DFT results

HSE06-D3(BJ)//r2SCAN+rVV10 predicts that the reaction O-V(C5H5)* + H2O → O-V(OH)* + CpH (co-reactant's ligand exchange; following O-H* + VCp2 → O-V(C5H5)* + CpH; the grafted V is bonded to one O and one OH of the surface) on α-cristobalite SiO2(101) with 4.9 single silanols per nm² (1.63 nm² cell) (remark: r2SCAN+rVV10 missed its lab check on barriers; a lower path may exist) has a barrier height referenced to the adsorbed state of 1.30 eV, a relative energy of the transition state (zero = separated reactants) of 0.47 eV, a reverse activation barrier with an intermediate as starting state of 0.84 eV and an overall reaction barrier, maximum energy rise from any state to a subsequent state, including product desorption of 1.81 eV.